Formula; Space group; Method; Result
BaMgZn; Pnma; DFT-PBE; "theoretical density 4.09 g/cm3; formation energy with respect to competing phases 4 meV atom⁻¹; cohesive energy (E_coh) 1.64 eV/atom; DOS at the Fermi level 0.65 per eV per atom"
LiLuZnAs2; P3m1, trigonal; DFT-r2SCAN; "theoretical density 6.77 g/cm3; cohesive energy (E_coh) 3.64 eV/atom"